First-principles data

- Mg3Y3Ir2Au [P-62m], (10-10) surface, d_slab = 12.7 Å: v2-sregTM work function φ 3.03 eV
- Zr5TiC6 [C2/m], (100) surface, 6.9 Å film: vdW-DF-C09 calculated band gap E_g 0.00 eV
- Ti2TaMn [P4/mmm], (110) surface, d_slab = 4.2 Å: PBEsol work function φ 4.31 eV
- InAl2NP2 [Imm2], (100) surface, d_slab = 3.8 Å: vdW-DF2 (remark: doubtful: it includes the strain energy of another functional's geometry) E_surf 0.72 J/m²
- MnGa12 [Im-3], (001) surface, 11.2 Å film: HSE12s (remark: doubtful) work function φ 4.15 eV
- Ge7C5 [Cm], Mn-for-Ge substitution (site 5 of 7), 1 out of 21: PBEsol (remark: doubtful) substitution energy E_sub 0.35 eV
- BaV3O8 [P21/m], K substituting for Ba, 1 in 4: r2SCAN M_tot per cell 3 μ_B, max. atomic spin moment m_s 0.569 μ_B
- CsBeBr3 [Cmc21], (010) surface, 21.4 Å film: N12-SX (remark: doubtful: the cells may differ in a second way, such as a distortion that only some of them made, so their differences needn't come from the stated change) calculated smallest direct gap 5.728 eV
- ZrMoS4 [P-3m1]: rVV10 density of states within about 0.4 eV of the Fermi energy 0.251 states/eV per atom
- Ag2TeS3 [Cc]: vdW-DF2 (remark: doubtful: it includes the strain energy of another functional's geometry) enthalpy of formation -0.11 eV atom⁻¹
- V2W [Fd-3m], Fe substituting for W, 12.5% Fe: PBEsol a 6.900 angstrom, mean dopant-site bond length (CN = 16) 2.877 angstrom, relative variation of the volume per atom -0.888 %
- PbBiO2F [P2_1/m], (001) surface, d_slab = 14.4 Å: r2SCAN E_surf 0.47 J/m²
- hexagonal palladium monotelluride: SCAN density of states within about 0.4 eV of the Fermi energy 0.500 states/eV per atom
- Ni3Fe [P6_3/mmc], (0001) surface, d_slab = 6.0 Å: r2SCAN work function φ 5.10 eV
- BaRh2Sb [R-3m], (11-20) surface, d_slab = 6.7 Å: PBEsol density of states within about 0.2 eV of the Fermi energy 0.578 states/eV per atom
- Hf3Ni2Zn [P4/mmm]: PBEsol cell volume per atom 16.0 Å³ per atom